Within r2SCAN, LaOs2Be2C (P4/mmm, No. 123) is found to have a heat of formation of -0.2 eV per atom.
LuTaO4 (Pnna) was studied in r2SCANh, where its net magnetic moment μ equals 0.0 μ_B/atom.